Simulation summary

ωB97X-D3(BJ) predicts that gaseous TaO2H⁺ (doublet, rearranged, cation of: hydridodioxotantalum) has a shortest Ta-O distance of 1.673 Å and a Ta-H distance of 2.636 Å.
PBE0-D3(BJ) gives gaseous TaO(OiPr)3 a shortest Ta-O distance (centre to ligand) of 1.727 Å, a longest Ta-O distance (centre to ligand) of 1.889 Å, an intrinsic atomic orbital charge on the central Ta of 1.74 e and a Bader charge on the central Ta of 2.84 e.
ωB97X-D3(BJ) gives gaseous TaO(OH)2⁻ (singlet, anion of: dihydroxooxotantalum) a shortest Ta-O distance (center to ligand) of 1.745 Å, a longest Ta-O distance (center to ligand) of 1.962 Å, a smallest O-Ta-O angle of 116 degrees and a largest O-Ta-O angle of 128 degrees.
ωB97X-D3(BJ) predicts that gaseous Ta(OMe)4⁻ (singlet, anion of: tetramethoxotantalum) has a shortest Ta-O distance (center to ligand) of 1.943 Å, a longest Ta-O distance (center to ligand) of 1.967 Å, a smallest O-Ta-O angle of 88 degrees and a largest O-Ta-O angle of 173 degrees.
ωB97X-D3(BJ) predicts that gaseous Ta(O)H(OiPr)2⁺ (doublet, rearranged, cation of: hydridodiisopropoxooxotantalum) has a shortest Ta-O distance of 1.816 Å and a shortest Ta-H distance of 2.808 Å.
PBE0-D3(BJ) predicts that gaseous TaO(OH)3 has a shortest Ta-O distance (centre to ligand) of 1.715 Å, a longest Ta-O distance (centre to ligand) of 1.901 Å, an intrinsic atomic orbital charge on the central Ta of 1.81 e and a Bader charge on the central Ta of 2.87 e.